Simulation summary

Si3C2Ge (P3m1) by DFT (PBEsol) -> volume 13 Å³/atom
Co2PI (R-3m, no. 166) by DFT (PBEsol) -> formation energy -0.2 eV/atom
BaSrTi2O6 (P4/mmm), -0.5% biaxial strain in the (110) plane by GLLB-SC (remark: doubtful) -> hole mass (harmonic mean over directions) 1.295 m_e
Zr2AlN (P6_3/mmc, no. 194) by RPBE (remark: doubtful: it includes the strain energy of another functional's geometry) -> formation energy -1.1 eV/atom